Calculated properties

BaIrInGe (P4/nmm) by HSE06 => calculated band gap 0.00 eV
Rb$_3$LiTc$_2$O$_8$ (P$\bar{3}$m1) by HSE06 => calculated band gap 1.73 eV
Ca$_3$Mn$_3$(AsO$_4$)$_4$ (P2$_1$/c) by HSE06 => calculated band gap 3.83 eV
Mg$_2$ZnSn (P4/mmm) by r2SCAN => calculated band gap 0.00 eV
Cs$_3$Pu$_2$ZrS$_6$ (C2/m) by r²SCAN+rVV10 => calculated band gap 0.00 eV
KTlBe$_2$F$_8$ (C2/m) by HSE06 => calculated band gap 5.14 eV
Ho(OH)$_2$Cl (P2$_1$/m) by HSE06 (remark: 4f levels left out) => calculated band gap 6.23 eV
La$_7$PBr$_{12}$ (R$\bar{3}$) by HSE06 => calculated band gap 0.17 eV
Na3CePu2S6 (C2/m) by r2SCAN => calculated band gap 0.25 eV
K$_2$InTiBr$_6$ (P$\bar{1}$) by HSE06 => calculated band gap 2.31 eV
Na4Y3CrS8 (R-3m) by HSE06 => calculated band gap 2.28 eV
NiPt (Pm) by HSE06 => calculated band gap 0.00 eV; vs measured: Pt0.5Ni0.5 (alloy, disordered fcc, Fm-3m): band gap = 0 eV (a metal, no gap)